Computed values

clean Co(0001) surface, surface Co atom (bonded to 2 H and 9 Co; 0.1 Å above the adsorbate-free surface's top heavy atom) beside reacted AsH3 (split into As (on Co) and 3 × H (on Co)), coverage 1.19 per nm² | PBEsol ΔSCF on r2SCAN+rVV10 geometries (remark: its lab check passed, but had no case like this; its calibration, in a metal, may not carry over; other products may be lower; about the mean of a spin-split line) | Co 2p3/2 core-level binding energy (CLBE, Fermi-level reference, aligned to one measured peak): 778.23 eV